Calculated properties

Task: estimate the r2SCAN + SOC result for CoNi5 [P-6m2].
Answer: MAE per unit volume -0.078 MJ/m³ and anisotropy energy E_ani -0.0052 meV per magnetic atom

Q: What does r2SCAN + SOC give for rhombohedral Y₃Fe₆Co₂Ni [R3̄m, No. 166]?
A: The MAE per unit volume is 0.50 MJ/m³, the anisotropy energy E_ani is 0.065 meV per magnetic atom, the μ₀H_a is 1.1 T, the κ (magnetic hardness) is 0.72 and the theoretical maximum energy product is 241 kJ/m³.

Task: estimate the r2SCAN + SOC result for Ni3Al [P63/mmc].
Answer: MAE per unit volume 0.25 MJ/m³ and anisotropy energy E_ani 0.022 meV per magnetic atom

Q: What does r2SCAN + SOC give for YCoC [P42/mmc]?
A: The MAE per unit volume is -0.25 MJ/m³ and the anisotropy energy E_ani is -0.071 meV per magnetic atom.

Q: What does r2SCAN + SOC give for orthorhombic MoCr₂B₄ [Immm, No. 71]?
A: The MAE per unit volume is 0.065 MJ/m³ and the anisotropy energy E_ani is 0.012 meV per magnetic atom.

Task: estimate the r2SCAN + SOC result for tetragonal Ti₄CrCo₃ [P4/mmm, No. 123].
Answer: MAE per unit volume -0.090 MJ/m³ and anisotropy energy E_ani -0.015 meV per magnetic atom

Task: estimate the r2SCAN + SOC result for orthorhombic HfNbV [Imma, No. 74].
Answer: MAE per unit volume 1.79 MJ/m³ and anisotropy energy E_ani 0.61 meV per magnetic atom

Q: What does r2SCAN + SOC give for tetragonal Ti₆NiCu [I4/mmm, No. 139]?
A: The MAE per unit volume is 0.0065 MJ/m³ and the anisotropy energy E_ani is 0.0050 meV per magnetic atom.

Task: estimate the r2SCAN + SOC result for V2MoMn3B4 [Amm2].
Answer: MAE per unit volume 0.026 MJ/m³ and anisotropy energy E_ani 0.0052 meV per magnetic atom

Task: estimate the r2SCAN + SOC result for monoclinic CrFe₅Ni₆ [C2/m, No. 12].
Answer: MAE per unit volume 0.20 MJ/m³, anisotropy energy E_ani 0.014 meV per magnetic atom, μ₀H_a 0.40 T, κ (magnetic hardness) 0.39 and theoretical maximum energy product 281 kJ/m³

Task: estimate the r2SCAN + SOC result for rhombohedral CaCo₂Zn [R3m, No. 160].
Answer: MAE per unit volume -0.54 MJ/m³ and anisotropy energy E_ani -0.12 meV per magnetic atom

Q: What does r2SCAN + SOC give for MnPt5Se [P4/mmm]?
A: The MAE per unit volume is -0.58 MJ/m³ and the anisotropy energy E_ani is -0.41 meV per magnetic atom.

Task: estimate the r2SCAN + SOC result for V12MnSi3 [Pmmm].
Answer: MAE per unit volume 0.014 MJ/m³ and anisotropy energy E_ani 0.018 meV per magnetic atom

Q: What does r2SCAN + SOC give for tetragonal YMnFeP₂ [I4̄m2, No. 119]?
A: The MAE per unit volume is 0.043 MJ/m³ and the anisotropy energy E_ani is 0.0099 meV per magnetic atom.

Task: estimate the r2SCAN + SOC result for orthorhombic OsBr₂Cl₂ [Cmmm, No. 65].
Answer: MAE per unit volume 0.48 MJ/m³ and anisotropy energy E_ani 0.38 meV per magnetic atom

Task: estimate the r2SCAN + SOC result for hexagonal BaFe₃Ge₂ [P6₃/mmc, No. 194].
Answer: MAE per unit volume 1.15 MJ/m³ and anisotropy energy E_ani 0.27 meV per magnetic atom

Task: estimate the r2SCAN + SOC result for orthorhombic MnCu₂Zn [Pmn2₁, No. 31].
Answer: MAE per unit volume 0.11 MJ/m³ and anisotropy energy E_ani 0.035 meV per magnetic atom

Q: What does r2SCAN + SOC give for hexagonal Ti₃MnPd₂Al₃ [P6̄2m, No. 189]?
A: The MAE per unit volume is -0.29 MJ/m³ and the anisotropy energy E_ani is -0.062 meV per magnetic atom.

Task: estimate the r2SCAN + SOC result for tetragonal Hf₅Fe₄Rh [P4/mmm, No. 123].
Answer: MAE per unit volume 0.29 MJ/m³ and anisotropy energy E_ani 0.072 meV per magnetic atom

Task: estimate the r2SCAN + SOC result for tetragonal Zr₂CoNi₉ [P4/mmm, No. 123].
Answer: MAE per unit volume 0.64 MJ/m³, anisotropy energy E_ani 0.29 meV per magnetic atom, μ₀H_a 4.7 T, κ (magnetic hardness) 2.61 and theoretical maximum energy product 24 kJ/m³

Task: estimate the r2SCAN + SOC result for tetragonal ZrMnPt₆ [P4/mmm, No. 123].
Answer: MAE per unit volume -1.88 MJ/m³ and anisotropy energy E_ani -1.5 meV per magnetic atom

Q: What does r2SCAN + SOC give for tetragonal NaTl₂GdF₆ [I4/m, No. 87]?
A: The MAE per unit volume is -0.011 MJ/m³ and the anisotropy energy E_ani is -0.011 meV per magnetic atom.

Task: estimate the r2SCAN + SOC result for hexagonal TiMnB [P6̄2m, No. 189].
Answer: MAE per unit volume -0.059 MJ/m³ and anisotropy energy E_ani -0.012 meV per magnetic atom

Task: estimate the r2SCAN + SOC result for TiV2O4 [Fd-3m].
Answer: MAE per unit volume 0.058 MJ/m³ and anisotropy energy E_ani 0.014 meV per magnetic atom